AbA CaC stacking configuration of the H-MoSTe-on-WSe2 bilayer (S-Mo-Te, S facing WSe2), registry given bottom first, anions in caps, strained to a shared lattice constant a / LDA (remark: not checked against measurements) / energy relative to AbA BcB stacking: 14.08 meV per unit cell / interlayer spacing between the facing atomic planes: 2.953 Å / electrostatic potential step (vacuum above minus below): 1378.6 mV / interlayer shear mode of rigid layers: 17.1 cm-1 / interlayer breathing mode of rigid layers: 29.1 cm-1
bilayer of WSSe (S-W-Se from the bottom) midway between AbA BcB and AbA CaC stacking, stacking written from the bottom layer up, anion sites capitalized / optB86b-vdW (remark: not checked against measurements; sensitive to the choice of valence shells) / energy relative to AbA BcB stacking: 18.54 meV per unit cell / interlayer spacing between the facing atomic planes: 3.244 Å
2L WSe2 (parallel, AbA/AbA), stacking written from the bottom layer up, anion sites capitalized / r2SCAN+rVV10 (remark: not checked against measurements) / energy relative to AbA BcB stacking: 69.00 meV per unit cell / interlayer spacing between the facing atomic planes: 3.878 Å
midpoint geometry between the AbA-BcB and AbA-CaC stacking orders of R-type bilayer WS2, biaxial strain of -1%, stacking sequence read from the bottom up, capital letters denote anions / LDA (remark: not checked against measurements) / energy relative to AbA BcB stacking: 16.85 meV per unit cell / interlayer spacing between the facing atomic planes: 3.098 Å
2L MoSe2 (parallel, AbA/AbA), biaxial strain of +1%, stacking sequence read from the bottom up, capital letters denote anions / r2SCAN+rVV10 (remark: not checked against measurements) / energy relative to AbA BcB stacking: 74.57 meV per unit cell / interlayer spacing between the facing atomic planes: 3.875 Å
parallel bilayer of H-MoTe2 with its upper layer shifted 5/12 of the cell's long diagonal from AbA AbA stacking, at +4% biaxial strain, sites lettered from the bottom, anions in capitals, AbA BcB is at 1/3 / r2SCAN+rVV10 (remark: not checked against measurements) / energy relative to AbA BcB stacking: 13.13 meV per unit cell / interlayer spacing between the facing atomic planes: 3.549 Å / electrostatic potential step (vacuum above minus below): -44.6 mV
bilayer of WSSe (S-W-Se from the bottom) on MoSe2 with its upper layer shifted 5/12 of the cell's long diagonal from AbA AbA stacking, sites lettered from the bottom, anions in capitals, strained to a common lattice, AbA BcB is at 1/3 / r2SCAN+rVV10 (remark: not checked against measurements) / energy relative to AbA BcB stacking: 9.42 meV per unit cell / interlayer spacing between the facing atomic planes: 3.227 Å / electrostatic potential step (vacuum above minus below): 630.7 mV
bilayer of WSSe (S-W-Se from the bottom) on WSe2 midway between AbA BcB and AbA CaC stacking, registry given bottom first, anions in caps, strained to a shared lattice constant a / RPA@PBEsol on r2SCAN+rVV10 geometries (remark: not checked against measurements; sensitive to the layer spacing, which this method didn't relax) / energy relative to AbA BcB stacking: 18.91 meV per unit cell